Task: estimate the DFT-r2SCAN result for ordered Hf0.5Zr0.5S2 (#115) (remark: without LO-TO splitting).
Answer: ω_max(Γ) 387 cm-1

Q: What does DFT-PBE give for Hf2Nb2CrN5 (I4/mmm) (+1.2% biaxial strain in the (001) plane)?
A: The electronic DOS in a window of about ±0.2 eV centered on the Fermi energy is 0.434 states/eV per atom, the spin polarisation near the Fermi level is 7.30 % and the maximum site-projected spin moment is 2.201 μB.

Task: estimate the DFT-PBE result for Li6SiMoO8 (#6) (+3% biaxial strain parallel to (001)).
Answer: total energy per atom referenced to zero strain 6.417 meV/atom and average in-plane normal stress (+ tensile, − compressive) 3.357 GPa

Q: What does DFT-PBEsol give for CrCoNi2B4 (#6)?
A: The electronic DOS in a window of about ±0.2 eV centered on the Fermi energy is 0.516 states/eV per atom.

Task: estimate the HSE06@PBE result for CaB2SnO6 (R-3) (at 3 GPa).
Answer: calculated energy band gap 5.99 eV

Task: estimate the DFT-r2SCAN result for NaInW2O8 (#3).
Answer: calculated energy band gap 3.50 eV

Task: estimate the DFT-PBE result for tetragonal perovskite SrRuO3 (#140) (biaxially strained by +2.4% in the (001) plane, cell otherwise fixed).
Answer: electronic DOS in a window of about ±0.2 eV centered on the Fermi energy 0.455 states/eV per atom, spin polarisation near the Fermi level -39.92 %, maximum site-projected spin moment 1.362 μB, total energy per atom referenced to zero strain 14.75 meV/atom and average in-plane normal stress (+ tensile, − compressive) 7.802 GPa
Measurements on unstrained SrRuO3 (perovskite, Pnma) find an ordered moment of 1.4 μB (for Ru, neutron diffraction).

Task: estimate the DFT (LDA) result for SnSeTe (P3m1).
Answer: volume per atom 27.0 Å3/atom

Q: What does DFT-PBE give for Zr3NbTi4Si8 (#25) (+2.4% biaxial strain parallel to (010))?
A: The unit-cell parameter a is 3.828 Å, the cell length b is 7.442 Å, the unit-cell parameter c is 9.226 Å, the density ρ is 4.944 g/cm³, the average nearest-neighbor distance is 2.646 Å and the shortest center-to-vertex distance in the Ti coordination polyhedron is 2.595 Å.

Q: What does DFT-PBEsol give for Pb2ZrTiO6 (R3m)?
A: The ΔE (vs. Amm2 phase) is -1.43 meV/atom.

Q: What does LDA+SOC give for ordered Mg0.5Hg0.5Cl2 (#115) (remark: doubtful: it includes the strain energy of another functional's geometry)?
A: The formation energy is -1.31 eV/atom.

Task: estimate the PET-MAD-S 1.6 (machine-learned potential) result for ordered CsPbBr1.5I1.5 (#25).
Answer: wavenumber of the lowest-lying optical phonon at the Brillouin zone centre (negative if imaginary) -26.29 cm-1